Calculated properties

- silicon, carbon in an interstitial position (Cᵢ), charge +1, C2v symmetry: RPBE at r2SCAN's lattice d(C–Si) (shortest bond at the defect, 64-site cell) 1.778 Å